When the reaction H2* → 2 H* on Al-terminated Al3Ti(110) is calculated with RPBE//rev-vdW-DF2 (remark: DFT didn't follow the whole path), the activation energy from the adsorbed reactant is 0.55 eV and the transition-state energy referenced to the vapor-phase reactant is 0.56 eV.
We ran r²SCAN+rVV10//rev-vdW-DF2 on SiF4(ads) → SiF3(ads) + F(ads) on Si-terminated tetragonal WSi2(112) (remark: the same calculation in rev-vdW-DF2 missed its lab check; DFT didn't follow the whole path) and found that its activation energy from the adsorbed reactant is 0.96 eV and its transition-state energy referenced to the vapor-phase reactant is 0.70 eV.
When the reaction CH3O* → CH3* + O* on Al-terminated RuAl(100) is calculated with RPBE//rev-vdW-DF2, the activation energy from the adsorbed reactant is 1.76 eV.
We ran RPBE//rev-vdW-DF2 on the decomposition of surface-bound CCHCH(C)O to surface-bound CCHCHC and oxygen adatom on Ir(211) and found that its activation energy from the adsorbed reactant is 0.43 eV.
When the surface reaction C2H5_ads → CH3_ads + CH2_ads at the Co/Si-terminated (100) surface of CoSi is calculated with rev-vdW-DF2 (remark: this method missed its lab check), the activation energy from the adsorbed reactant is 1.32 eV.
When the reaction SiClF2* → SiClF* + F* on Si-terminated NbSi2(10-12) is calculated with RPBE//rev-vdW-DF2 (remark: the top lies below the separated reactants or products), the activation energy from the adsorbed reactant is 0.13 eV.
We ran rev-vdW-DF2 on the decomposition of surface-bound CH3C(C)CH3 to surface-bound CH3C(C)CH2 and hydrogen adatom on Ru(0001) (remark: this method missed its lab check) and found that its activation energy from the adsorbed reactant is 0.71 eV.
When *HCN → *CN + *H on theta-CuAl2(001) (Al-terminated) is calculated with r²SCAN+rVV10//rev-vdW-DF2 (remark: the same calculation in rev-vdW-DF2 missed its lab check; the surface itself rearranges), the activation energy from the adsorbed reactant is 0.78 eV and the transition-state energy referenced to the vapor-phase reactant is -0.94 eV.